Simulation summary

With r²SCAN, we obtain for Pt$_{2}$SnSb [No. 187] a bulk modulus B of 144 GPa. With r²SCAN, we obtain for bismuth titanate (Bi$_{4}$Ti$_{3}$O$_{12}$) [No. 220] a bulk modulus B of 43 GPa. With r²SCAN, we obtain for MgZrZn$_{4}$ [No. 216] a bulk modulus B of 94 GPa. With r2SCAN+rVV10, we obtain for La$_{9}$C$_{56}$ [No. 12] a bulk modulus B of 113 GPa.